Calculated properties

[r2SCAN] NaEuCr₂O₈ in I4̄: electron eff. mass (ab plane) = 38 m_0
[r2SCAN] Sc₄ZnS₂ in Cmcm: ε2 at 0.5 eV excluding the intraband (Drude) term = 37, ε2 at 0.75 eV excluding the intraband (Drude) term = 37, ε2 at 1 eV excluding the intraband (Drude) term = 24, ε2 at 1.25 eV excluding the intraband (Drude) term = 19, ε2 at 1.5 eV excluding the intraband (Drude) term = 18, ε2 at 2 eV excluding the intraband (Drude) term = 13
[r2SCAN+U] Sr₃LaNi₂O₈ in Amm2: K0 = 134 GPa
[r2SCAN+rVV10] Ba₄As₂S in Fd3̄m: electron effective mass for density of states calculations = 0.42 m_0, conduction band effective density of states Nc at room temperature = 6.9e+18 cm^-3, energy separation to the next conduction band = 0.57 eV, effective mass of holes = 3.8 m_0, mdh* = 5.5 m_0, valence-band effective DOS at room temperature = 3.3e+20 cm^-3
[HSE06] CaEu₂MoO₆ in P2₁/c: theoretical energy gap = 0.19 eV
[r2SCAN] Ba₂Mg₂Ga in C2/c: 5p orbital population per Ba atom (occupied states) = 6.0, occupied Ba 5p band centre relative to EF = -14.21 eV, 4s orbital population per Ga atom (occupied states) = 1.7, occupied Ga 4s band centre relative to EF = -5.73 eV, 4p orbital population per Ga atom (occupied states) = 3.7, occupied Ga 4p band centre relative to EF = -1.34 eV
[r2SCAN+rVV10] RbTlRhCl6 in P312: Tl spin moment magnitude (with SOC) = 0.23 Bohr magnetons
[HSE06] gallium antimonate (GaSbO₄) in I4₁md: theoretical energy gap = 2.84 eV